Computed values

Fe2Co in I4/mmm, neutral Fe vacancy, 27-atom cell / r2SCAN / average outward relaxation of the first-neighbor shell around the defect -0.031 Å / maximum atomic displacement in the host lattice 0.060 Å
Hf-V-Rh compound Hf2V3Rh in R-3m, neutral vanadium-on-Hf antisite, 24-atom supercell / r2SCAN / average outward relaxation of the first-neighbor shell around the defect -0.029 Å / maximum atomic displacement in the host lattice 0.045 Å
Au-Cu-Sn compound Au2Cu2Sn in P4/mbm, V_Cu×, 30-atom supercell / r2SCAN / average outward relaxation of the first-neighbor shell around the defect -0.130 Å / maximum atomic displacement in the host lattice 0.209 Å
strontium nitride SrN6 in Fddd, V_N× (3-fold site), 56-atom supercell / HSE06 / average outward relaxation of the first-neighbor shell around the defect -0.779 Å / maximum atomic displacement in the host lattice 0.847 Å
scandium arsenide Sc5As3 in P6_3/mcm, V_Sc× (8-fold site), 48-atom supercell / r2SCAN / average outward relaxation of the first-neighbor shell around the defect -0.028 Å / maximum atomic displacement in the host lattice 0.189 Å
In3Ga5Te4Se4 in Pm, Se_Te× (site 4 of 4), 32-atom supercell / r2SCAN+D3(BJ) / average outward relaxation of the first-neighbor shell around the defect -0.066 Å / maximum atomic displacement in the host lattice 0.067 Å
beryllium mercury telluride BeHg6Te7 in R3, V_Te× (site 1 of 3), 28-atom supercell / PBEsol / average outward relaxation of the first-neighbor shell around the defect -0.248 Å / maximum atomic displacement in the host lattice 2.176 Å
CoNi2Cu5 in Pm, neutral Cu vacancy (next to 10 Cu and 2 Ni), 32-atom cell / r2SCAN / average outward relaxation of the first-neighbor shell around the defect -0.024 Å / maximum atomic displacement in the host lattice 0.056 Å